DFT results

Q: What does DFT (r2SCAN) give for Co3Ni (space group Cmmm, orthorhombic)?
A: The DOS at the Fermi level is 0.84 per eV per atom.

Task: estimate the DFT (r2SCAN) result for Ca4CuIn3 (space group P4/mmm).
Answer: DOS at the Fermi level 0.51 per eV per atom

Q: What does r2SCAN+rVV10 give for antiperovskite Nd3SnN (space group Pm-3m, cubic)?
A: The DOS at the Fermi level is 0.57 per eV per atom.

Q: What does DFT (r2SCAN) give for Pu2TcAu (space group P4/mmm, tetragonal)?
A: The DOS at the Fermi level is 1.27 per eV per atom.

Q: What does DFT (r2SCAN) give for Ni3Sb2Se2 (space group C2/m, monoclinic)?
A: The DOS at the Fermi level is 0.60 per eV per atom.

Q: What does r2SCAN+rVV10 give for Ba4TeI4 (space group C2/m, monoclinic)?
A: The DOS at the Fermi level is 0.45 per eV per atom.

Q: What does DFT (r2SCAN) give for Ti8MnGa2 (space group Immm, orthorhombic)?
A: The DOS at the Fermi level is 0.59 per eV per atom.

Q: What does r2SCAN+rVV10 give for CaLaAu2Sb2 (space group P63/mmc)?
A: The DOS at the Fermi level is 0.34 per eV per atom.

Q: What does DFT (r2SCAN) give for La2Co4InGe3 (space group P-4m2, tetragonal)?
A: The DOS at the Fermi level is 0.55 per eV per atom.

Task: estimate the DFT (r2SCAN) result for Ti2PdGe2 (space group C2/m, monoclinic).
Answer: DOS at the Fermi level 0.53 per eV per atom

Task: estimate the DFT (r2SCAN) result for CaMoRuP2 (space group I-4m2).
Answer: DOS at the Fermi level 0.50 per eV per atom

Task: estimate the DFT (r2SCAN) result for SrRhZn2 (space group Cmcm, orthorhombic).
Answer: DOS at the Fermi level 0.47 per eV per atom

Task: estimate the DFT (r2SCAN) result for ordered AgGa0.5Al1.5 (space group P6_3/mmc, hexagonal).
Answer: DOS at the Fermi level 0.26 per eV per atom

Task: estimate the DFT (r2SCAN) result for Pu5Os3 (space group I4/mcm, tetragonal).
Answer: DOS at the Fermi level 1.59 per eV per atom

Q: What does DFT (r2SCAN) give for ZrTi2Al (space group Amm2, orthorhombic)?
A: The DOS at the Fermi level is 0.55 per eV per atom.

Task: estimate the DFT (r2SCAN) result for Sr2PtRhN2 (space group Pmmm, orthorhombic).
Answer: DOS at the Fermi level 0.30 per eV per atom

Q: What does DFT (r2SCAN) give for Na2HgIn3 (space group Pmm2, orthorhombic)?
A: The DOS at the Fermi level is 0.32 per eV per atom.

Task: estimate the DFT (r2SCAN) result for CuAgAu14 (space group Amm2).
Answer: DOS at the Fermi level 0.22 per eV per atom

Q: What does DFT (r2SCAN) give for Mg6Ag2Ga (space group Immm)?
A: The DOS at the Fermi level is 0.31 per eV per atom.

Task: estimate the DFT (r2SCAN) result for Sc4Au3Zn (space group R-3m, rhombohedral).
Answer: DOS at the Fermi level 0.64 per eV per atom

Task: estimate the DFT (r2SCAN) result for Ba3Pd20O40 (space group Cm, monoclinic).
Answer: DOS at the Fermi level 0.29 per eV per atom

Q: What does DFT (r2SCAN) give for NiZrSe2 (space group P2/m, monoclinic)?
A: The DOS at the Fermi level is 0.11 per eV per atom.

Q: What does DFT (r2SCAN) give for Y6Mg23Te (space group Fm-3m, cubic)?
A: The DOS at the Fermi level is 0.60 per eV per atom.

Task: estimate the DFT (r2SCAN) result for Ba6NiPdAu2 (space group R3, rhombohedral).
Answer: DOS at the Fermi level 0.47 per eV per atom

Q: What does DFT (r2SCAN) give for Sc4IrAl3 (space group Pmmm)?
A: The DOS at the Fermi level is 0.28 per eV per atom.

Q: What does DFT (r2SCAN) give for KBa2Os3O12 (space group R-3m, rhombohedral)?
A: The DOS at the Fermi level is 0.10 per eV per atom.

Q: What does DFT (r2SCAN) give for Sc8PdZn2 (space group C2/m, monoclinic)?
A: The DOS at the Fermi level is 0.84 per eV per atom.

Q: What does DFT (r2SCAN) give for Pt9ZnIn2 (space group P4/mmm, tetragonal)?
A: The DOS at the Fermi level is 0.76 per eV per atom.

Task: estimate the DFT (r2SCAN) result for HfIrPd2 (space group P4/mmm).
Answer: DOS at the Fermi level 0.72 per eV per atom

Task: estimate the DFT (r2SCAN) result for Sc4PS4 (space group I4/m).
Answer: DOS at the Fermi level 0.28 per eV per atom

Task: estimate the DFT (r2SCAN) result for HfTaFe2 (space group P4/mmm, tetragonal).
Answer: DOS at the Fermi level 0.56 per eV per atom

Q: What does DFT (r2SCAN) give for ScZr2Cu2 (space group P4/mbm)?
A: The DOS at the Fermi level is 1.04 per eV per atom.